First-principles data

- non-crystalline In–Ga–Zn oxide with [In]:[Ga]:[Zn] = 2:1:2, O atom (bonded to 2 In and 2 Zn at 1.99 to 2.22 Å), defect-free quenched configuration #3: r2SCAN with semicore states (remark: such values missed their lab check; a learned potential made the glass) NQCC C_Q for ¹⁷O 3.54 MHz
- amorphous InGaZnO4, O atom (bonded to 3 In and 1 Ga; 3.65 Å from the defect) at an O vacancy (charge 0; the missing O was bonded to 1 In and 3 Zn; nearest metals In at 1.6 Å, Zn at 1.8 Å, Zn at 2.2 Å, Zn at 2.6 Å and In at 3.2 Å): LAK on r2SCAN geometries (remark: such values missed their lab check; a learned potential made the glass; the sign means little, as η is near 1) NQCC C_Q for ¹⁷O -1.62 MHz
- non-crystalline In–Ga–Zn oxide with [In]:[Ga]:[Zn] = 2:2:1, O atom (bonded to 1 In and 2 Ga; 3.26 Å from the defect) at interstitial H (charge +1; as a hydroxyl; nearest metals Ga at 2.5 Å, In at 2.7 Å, Ga at 2.8 Å, Zn at 2.8 Å and In at 2.9 Å): HSE06 on r2SCAN geometries (remark: such values missed their lab check; a learned potential made the glass) NQCC C_Q for ¹⁷O 4.53 MHz
- gallium zinc oxide (amorphous, 5 Ga per 1 Zn), O atom (bonded to 3 Ga; 2.34 Å from the defect) at an O vacancy (charge +2; the missing O was bonded to 3 Ga and 1 Zn; nearest metals Ga at 2.1 Å, Ga at 2.3 Å, Ga at 2.8 Å, Zn at 2.9 Å and Ga at 3.1 Å): r²SCAN (remark: such values missed their lab check; a learned potential made the glass; includes a lasting rearrangement of the glass) NQCC C_Q for ¹⁷O 5.80 MHz, η (EFG) 0.53
- indium gallium oxide (amorphous, 3 In per 1 Ga), O atom (of a hydroxyl; neighbours In at 2.15 Å (which has 6 O), In at 2.19 Å (5 O); H at 0.972 Å; 0.97 Å from the defect) at interstitial H (charge -1; as a hydroxyl; nearest metals In at 2.6 Å, In at 2.6 Å, In at 3.2 Å, Ga at 3.2 Å and In at 3.3 Å): HSE06 on r2SCAN geometries (remark: such values missed their lab check; a learned potential made the glass; it may ionize in a larger cell; metals trap two of the electrons, and in HSE06 such forms are almost never as stable as charge +1) NQCC C_Q for ¹⁷O -6.78 MHz, η (EFG) 0.52
- indium gallium oxide (amorphous, 1 In per 5 Ga), O atom (bonded to 1 In and 2 Ga; 2.49 Å from the defect) at an O vacancy holding two H (charge 0; as two H on metals; the missing O was bonded to 1 In and 3 Ga; nearest metals Ga at 2.1 Å, Ga at 2.1 Å, In at 2.3 Å, Ga at 2.8 Å and In at 3.5 Å): LAK on r2SCAN geometries (remark: such values missed their lab check; a learned potential made the glass) NQCC C_Q for ¹⁷O 3.36 MHz
- non-crystalline In–Ga–Zn oxide with [In]:[Ga]:[Zn] = 4:2:3, O atom (bonded to 1 In and 2 Ga at 1.85 to 2.05 Å), defect-free quenched configuration #1: LAK on r2SCAN geometries (remark: such values missed their lab check; a learned potential made the glass) NQCC C_Q for ¹⁷O 5.48 MHz
- a-Ga2O3, O atom (bonded to 3 Ga; 3.47 Å from the defect) at interstitial H (charge -1; as H on metal; nearest metals Ga at 1.5 Å, Ga at 2.3 Å, Ga at 3.0 Å, Ga at 3.4 Å and Ga at 3.5 Å): HSE06 on r2SCAN geometries (remark: such values missed their lab check; a learned potential made the glass; usually not the lowest form at this charge; includes a lasting rearrangement of the glass) NQCC C_Q for ¹⁷O 6.31 MHz